Simulation summary

| crystal | space group | case | method | remark | result | experiment |
|---|---|---|---|---|---|---|
| trigonal Zr3VIn2C2(11-20) surface | P3m1 | 8.1 Å film | r2SCAN | - | density of states within about 0.2 eV of the Fermi level 0.612 states/eV per atom | - |
| monoclinic PdCu5Zn6 | C2/m | substitutional Li on the Zn site (next to 6 Cu, 2 Pd and 4 Zn), 1 in 18 | LDA | doubtful: it includes the strain energy of another functional's geometry | substitution energy -0.01 eV | - |
| tetragonal Sc4Ru3In | P4/mmm | neutral Sc monovacancy, 32-atom cell, from the pure elements | r2SCAN | - | formation energy 3.47 eV | - |
| rhombohedral SrMgPd4Sn2(11-20) surface | R-3m | 4.5 Å film | rev-vdW-DF2 | doubtful | density of states within about 0.2 eV of the Fermi level 0.525 states/eV per atom | - |
| tetragonal Y2Sn3Sb | I4_1/amd | neutral Y on the Sn site (12-fold site), 24-atom cell | LDA | - | density of states within about 0.4 eV of the Fermi level 0.484 states/eV per atom | - |
| trigonal U2PN2 | P-3m1 | - | PBEsol | - | lattice constant a 3.735 Å; lattice constant c 6.420 Å; density 11.45 g/cm³; mean distance to the nearest neighbour 2.341 Å; shortest distance between two atoms 2.226 Å | a = 3.803 Å (hexagonal La2O3 type) |
| rhombohedral SrHfO3 | R-3c | neutral Hf monovacancy, 30-atom cell | HSE06 | - | net spin moment of the cell 4 μB | - |
| orthorhombic Ca2CuZn4Ge3 | C222 | substitutional As on the Ge site (4-fold site), 1 in 9 | LDA | - | density of states within about 0.4 eV of the Fermi level 0.260 states/eV per atom | - |
| tetragonal Zr2TiGeO8 | I-4 | substitutional Sb on the Ge site, 1 in 4 | r2SCAN+rVV10 | - | net spin moment of the cell 1 μB; largest spin moment on one atom 0.169 μB | - |
| tetragonal Fe2AlGe | P4/mmm | neutral Fe on the Al site, 32-atom cell | HISS | doubtful | net spin moment of the cell 35.19 μB | - |
| trigonal Mg3Y3IrZn2 | P31m | neutral Zn on the Y site, 27-atom cell, from the pure elements | PET-MAD-S 1.6 (machine-learned potential) | - | formation energy 1.48 eV | - |
| monoclinic Pd8Cd5Au3Bi2 | Cm | - | MACE-MPA-0 (machine-learned potential) | - | volume 18.5 Å³ per atom | - |
| hexagonal Zr2Sn | P6_3/mmc | - | LDA | doubtful: it includes the strain energy of another functional's geometry | formation energy -0.53 eV per atom | - |
| trigonal MgCu8In3 | P3m1 | - | r2SCAN+SOC | - | density of states within about 0.4 eV of the Fermi level 0.244 states/eV per atom | - |
| Pt5Ni4 | - | (001) film, about 8 Å thick ({210} on the underlying cubic axes), with Au for the outermost Ni | PBEsol | - | density of states within about 0.2 eV of the Fermi level 1.412 states/eV per atom; spin polarisation near the Fermi level -26.35 %; largest spin moment on one atom 0.654 μB | - |
| Ga3NPSb | P3m1 | (11-20) surface, 5.6 Å film | r2SCAN+SOC | - | surface energy 0.36 J/m² | - |